DFT results

At the HSE06 level, Tb<sub>4</sub>MgAs<sub>4</sub>Te [#82] (remark: 4f levels left out) shows a calculated band gap of 0.00 eV.